At the DFT-r2SCAN level, LiAgGa₂Te₄ in I4̄ (remark: without LO-TO splitting) shows a top zone-centre optical mode of 314 cm⁻¹.

According to PET-MAD-S 1.6 (machine-learned potential), HfTaNbC₃ in P3m1 (remark: without LO-TO splitting) has a top zone-centre optical mode of 629 cm⁻¹.